amorphous InGaZnO4, Ga atom (bonded to 5 O; 3.56 Å from the defect) at an O vacancy holding two H (charge 0; as two H on metals; the missing O was bonded to 2 In and 1 Ga; nearest metals In at 2.0 Å, Ga at 2.0 Å, In at 2.9 Å, Ga at 3.6 Å and Ga at 3.9 Å); r2SCAN (remark: such values missed their lab check; a learned potential made the glass; includes a lasting rearrangement of the glass; the sign means little, as η is near 1); gallium-71 quadrupolar coupling C_Q -20.3 MHz; quadrupolar asymmetry parameter η_Q 0.93
amorphous In-Ga-Zn oxide (In:Ga:Zn = 2:1:2), Ga atom (with a share of the trapped electrons; neighbours O at 1.86, 1.87 and 1.96 Å; nearest metal Zn at 2.47 Å; 4.33 Å from the defect) at an O vacancy holding one H (charge -1; as H on metal; the missing O was bonded to 2 In and 2 Zn; nearest metals Zn at 2.0 Å, In at 2.1 Å, In at 2.3 Å, Zn at 2.4 Å and Ga at 2.7 Å); HSE06 on r2SCAN geometries (remark: such values missed their lab check; a learned potential made the glass; it may ionize in a larger cell; metals trap two of the electrons, and in HSE06 such forms are almost never as stable as charge +1); gallium-71 quadrupolar coupling C_Q -28.6 MHz; quadrupolar asymmetry parameter η_Q 0.68
amorphous ternary oxide containing indium and gallium in a mole ratio of 1 to 1, Ga atom (bonded to 4 O at 1.83 to 1.88 Å), defect-free, melt-quenched sample 3; r2SCAN (remark: such values missed their lab check; a learned potential made the glass); gallium-71 quadrupolar coupling C_Q 6.6 MHz; quadrupolar asymmetry parameter η_Q 0.52
amorphous 3:1:2 indium-gallium-zinc oxide, Ga atom (with a share of the trapped electrons; neighbours O at 1.86, 1.88 and 1.97 Å; nearest metal In at 2.59 Å; 2.98 Å from the defect) at an O vacancy holding one H (charge -1; as H on metal; the missing O was bonded to 2 In and 1 Ga; nearest metals In at 2.0 Å, In at 2.3 Å, Ga at 2.4 Å, Ga at 3.0 Å and Zn at 3.5 Å); HSE06 on r2SCAN geometries (remark: such values missed their lab check; a learned potential made the glass; metals trap two of the electrons, and in HSE06 such forms are almost never as stable as charge +1; the sign means little, as η is near 1); gallium-71 quadrupolar coupling C_Q 17.1 MHz; quadrupolar asymmetry parameter η_Q 0.93
amorphous 4:2:3 indium-gallium-zinc oxide, Ga atom (bonded to 4 O; 2.70 Å from the defect) at interstitial H (charge +1; as a hydroxyl; nearest metals In at 2.7 Å, Ga at 2.7 Å, In at 2.8 Å, In at 2.8 Å and Ga at 3.2 Å); LAK on r2SCAN geometries (remark: such values missed their lab check; a learned potential made the glass); gallium-71 quadrupolar coupling C_Q 9.7 MHz
amorphous 2:2:1 indium-gallium-zinc oxide, Ga atom (bonded to 6 O; 3.76 Å from the defect) at interstitial H (charge -1; as H on metal; nearest metals Zn at 1.9 Å, In at 1.9 Å, In at 2.1 Å, In at 3.2 Å and In at 3.3 Å); LAK on r2SCAN geometries (remark: such values missed their lab check; a learned potential made the glass; usually not the lowest form at this charge); gallium-71 quadrupolar coupling C_Q 9.2 MHz
amorphous In-Ga-Zn oxide (In:Ga:Zn = 1:3:2), Ga atom (bonded to 4 O; 3.94 Å from the defect) at an O vacancy (charge +2; the missing O was bonded to 1 In, 1 Ga and 1 Zn; nearest metals Zn at 1.7 Å, Ga at 2.0 Å, In at 2.3 Å, Ga at 2.6 Å and Ga at 2.8 Å); LAK on r2SCAN geometries (remark: such values missed their lab check; a learned potential made the glass); gallium-71 quadrupolar coupling C_Q -14.9 MHz
amorphous 2:1:3 indium-gallium-zinc oxide, Ga atom (bonded to 4 O; to 5 O without the defect; 3.83 Å from the defect) at interstitial H (charge -1; as a hydroxyl; nearest metals Zn at 2.5 Å, Zn at 2.5 Å, Zn at 2.6 Å, In at 2.7 Å and In at 2.7 Å); LAK on r2SCAN geometries (remark: such values missed their lab check; a learned potential made the glass; metals trap two of the electrons, and in HSE06 such forms are almost never as stable as charge +1; includes a lasting rearrangement of the glass); gallium-71 quadrupolar coupling C_Q -23.5 MHz